| Formula | Space group | System | Theory | Average surface stress (fxx + fyy)/2 (positive in tension) [N/m] |
|---|---|---|---|---|
| FeMoV4 (110) | P4/mmm | FeMoV4 termination above FeMoV4 | r2SCAN | 1.5 |
| HoAu2 | I4/mmm | (001) surface, ending in Au over Ho | r2SCAN | 1.4 |
| FeMoN2 | P63/mmc | (10-14) surface, ending in N over FeMo | r2SCAN | 1.1 |
| SrCa3Cu | P21/m | (100) surface, ending in Sr over Ca | r2SCAN | -0.1 |